DFT results

polar o-phase (Pca21) ZrO₂ (111) film with 8 layers of metal ions and vacuum on both sides, bulk polarization along c, pristine surfaces by r²SCAN+rVV10 (remark: this method missed its lab check) => change from the bulk in the spacing between cation layers 1 and 2 (counted from the polarization's positive face) -0.6 %, change from the bulk in the spacing between cation layers 2 and 3 (counted from the polarization's positive face) 0.8 %, change from the bulk in the spacing between cation layers 3 and 4 (counted from the polarization's positive face) 0.7 %, change from the bulk in the spacing between cation layers 4 and 5 (counted from the polarization's positive face) 0.7 %, change from the bulk in the spacing between cation layers 5 and 6 (counted from the polarization's positive face) 0.7 %, change from the bulk in the spacing between cation layers 6 and 7 (counted from the polarization's positive face) 0.6 %
free-standing (110) slab of tetragonal (P42/nmc) HfO₂ with 4 cation layers, 3.6 x 3.6 x 5.2 Å reference cell for hkl, uncovered surfaces, symmetry kept fixed by r²SCAN+rVV10 (remark: this method missed its lab check; keeps its phase only while its symmetry is held) => change from the bulk in the spacing between cation layers 1 and 2 (counted from the surface, mean of both faces) 2.8 %, change from the bulk in the spacing between cation layers 2 and 3 (counted from the surface, mean of both faces) 1.3 %